DFT results

Fe_Ru in Ca6RuO8 (Fm-3m, #225) (sublattice concentration 1/4) was studied in r2SCAN, where its density of electronic states g(E) within roughly 0.4 eV on either side of the Fermi level equals 0.157 states/eV per atom, its spin polarization P close to the Fermi level equals -99.97 %, its cell spin magnetic moment equals 12 μ_B and its maximum site-projected spin moment equals 4.057 μ_B.